DFT results

## monoclinic SnZrSSe$_{3}$ [#8], -0.8% biaxial strain in the (100) plane
rVV10 results
density of states N(E) averaged over approximately E$_{F}$ ± 0.2 eV: 0.270 states/eV per atom
strain energy E$_{s}$: 0.924 meV/atom
average in-plane normal stress (+ tensile, − compressive): -0.751 GPa

## CdBe2HgSe4 [I-42m]
TPSS results
harmonic mean of the directional hole effective masses: 0.259 mₑ

## trigonal CdHg$_{5}$S$_{3}$Se$_{3}$ [#156]
HSE06 results
remark: doubtful: it includes the strain energy of another functional's geometry
enthalpy of formation: -0.33 eV atom⁻¹

## tetragonal NbO$_{2}$ [#141], -1.5% biaxial strain in the (001) plane
r2SCAN results
lattice parameter a: 3.952 Å
unit cell dimension c: 8.849 Å
volumetric mass density: 6.001 g cm⁻³
average nearest-neighbor distance: 1.977 Å
minimum first-shell coordination distance d$_{min}$ of Nb: 1.977 Å
longest Nb bond length in the first coordination shell: 2.165 Å
experiment: unstrained NbO2 (I41/a): density = 5980 kg/m³

## monoclinic BiCoTi$_{3}$ [#11]
PBEsol results
cell volume per atom: 17.4 Å3/atom

## orthorhombic Pt$_{6}$CoFe$_{5}$ [#71]
r2SCAN results
density of states N(E) averaged over approximately E$_{F}$ ± 0.4 eV: 0.559 states/eV per atom
spin polarisation of the electronic states near the Fermi level: -48.60 %
largest single-site spin moment (m$_{max}$): 3.369 Bohr magnetons

## ScPtCuSn [F-43m], on the lattice of ScPtCuGa
r2SCAN results
calculated E$_{g}$: 0.00 eV

## rhombohedral MnBr$_{3}$ [#148], spins alternating (0001) planes
optPBE-vdW results
cell volume per atom: 28.7 Å3/atom